MoSi₂ (molybdenum silicide) (P6₂22), C40 structure, in tension along [0001], other stresses relaxed
functional: r²SCAN
remark: treated as a metal, though r2SCAN gives it a small gap; past the first instability in r2SCAN
distance between the Si-Si neighbours that the load stretches most (at 15% tensile strain): 2.827 Å
distance between the Si-Si neighbours that the load stretches most (at 17.5% tensile strain): 2.875 Å
distance between the Si-Si neighbours that the load stretches most (at 20% tensile strain): 2.923 Å
distance between the Si-Si neighbours that the load stretches most (at 22.5% tensile strain): 2.973 Å
distance between the Si-Si neighbours that the load stretches most (at 25% tensile strain): 3.022 Å
distance between the Si-Si neighbours that the load stretches most (at 27.5% tensile strain): 3.072 Å

Si (P6₃/mmc), hexagonal-diamond structure, in tension along [2-1-10], other stresses relaxed
functional: r²SCAN
distance between the Si-Si neighbours that the load stretches most (at 0% tensile strain): 2.351 Å
distance between the Si-Si neighbours that the load stretches most (at 1% tensile strain): 2.360 Å
distance between the Si-Si neighbours that the load stretches most (at 2.5% tensile strain): 2.374 Å
distance between the Si-Si neighbours that the load stretches most (at 5% tensile strain): 2.399 Å
distance between the Si-Si neighbours that the load stretches most (at 7.5% tensile strain): 2.425 Å
distance between the Si-Si neighbours that the load stretches most (at 10% tensile strain): 2.451 Å